Computed values

1. TiMn2 (space group P63/mmc), -2.25% biaxial strain in the (0001) plane: PET-OMat-S (machine-learned potential) elastic strain energy 12.47 meV/atom, half-trace of the in-plane stress tensor (compression negative) -7.247 GPa
2. WPt intermetallic (space group No. 51), ε_biax = -2% in the (100) plane: CHGNet 0.3.0 (machine-learned potential) elastic strain energy 14.44 meV/atom, half-trace of the in-plane stress tensor (compression negative) -7.857 GPa
3. Mo4S3Se3Te2 (space group P3m1), +2.4% biaxial strain in the (0001) plane: PBE+D3(BJ) elastic strain energy 14.63 meV/atom, half-trace of the in-plane stress tensor (compression negative) 4.939 GPa
4. magnesium zinc oxide MgZn5O6 (space group No. 8), -2.25% biaxial strain parallel to (001), zero out-of-plane strain: rigid-ion Morse (force field) elastic strain energy 12.43 meV/atom, half-trace of the in-plane stress tensor (compression negative) -7.964 GPa
5. GeO4Ti (space group No. 65), ε_biax = +0.5% in the (010) plane: PET-OMAD-S (machine-learned potential) elastic strain energy 0.903 meV/atom, half-trace of the in-plane stress tensor (compression negative) 2.987 GPa
6. tantalum niobium selenide TaNb3Se8 (space group No. 10), +0.75% uniaxial strain parallel to [100]: MACE-MPA-0 (machine-learned potential) elastic strain energy 0.179 meV/atom, σ (uniaxial, tension positive) 0.319 GPa
7. matlockite-type BaClF, +1% uniaxial strain parallel to [110]: PET-OMAD-S (machine-learned potential) elastic strain energy 0.331 meV/atom, σ (uniaxial, tension positive) 0.475 GPa
8. BeBrCl (space group No. 55), -1% uniaxial strain parallel to [001]: MACE-MPA-0+D3(BJ) (machine-learned potential) elastic strain energy 0.388 meV/atom, σ (uniaxial, tension positive) -0.488 GPa